GGA-PBEsol gives Ga2AlAs3 (I-4m2) (-1.2% biaxial strain in the (001) plane) a lowest ω$_{opt}$(Γ) (< 0 if imaginary) of 69.22 1/cm.

TM predicts that Fe$_{15}$Pt (Pm$\bar{3}$m) (uniaxial strain ε = +1% along [001]) has a calculated bandgap energy of 0.00 eV.

PET-OMAD-S (machine-learned potential) gives AgAuC$_4$N$_4$ (P2/c) (remark: doubtful: it relaxed to a cell whose proportions differ from the given one's by over 8%) a bulk modulus B of 20 GPa.

HLE17 gives ordered Mg$_{0.5}$Cd$_{0.25}$Zn$_{0.25}$Te (Cm) (uniaxial strain ε = -1.5% along [001]) a CBM effective mass of 0.20 m_0.

r²SCAN gives SnFeLaPbO$_6$ (Pc) (remark: not the ground state) a bulk modulus B of 168 GPa.

rMS-RPBEl predicts that PdRu$_9$Fe$_2$ (P4/mmm) has a total magnetic moment per atom of 0.16 μ_B/atom.

LDA predicts that Ag$_2$TeCl$_6$ (R3) (ordered, space group R3, 33% unlike pairs) (remark: doubtful: it includes the strain energy of another functional's geometry) has a formation enthalpy of -0.61 eV/atom.

GGA-PBEsol predicts that Zn8SeTe7 (Pmm2) has a formation enthalpy of -0.42 eV/atom.

LAK gives Cd$_3$PbS$_4$ (Pm) ((001) plane strained biaxially by +0.75%) a V/N of 28.9 Å3/atom.

PBEsol+SOC predicts that MgHf2C (R3m) has a density of electronic states g(E) within roughly 0.2 eV on either side of the Fermi level of 0.613 states/eV per atom.

PET-OMAD-S (machine-learned potential) predicts that In$_5$BAs$_6$ (Pm) ((001) plane strained biaxially by +2%) has an E(ε) − E(0) of 6.857 meV atom⁻¹ and a half-trace of the in-plane stress tensor (compression negative) of 2.138 GPa.

rVV10 predicts that Br (I$\bar{4}$3m) has a calculated smallest valence-to-conduction band gap at the same k-point of 1.012 eV.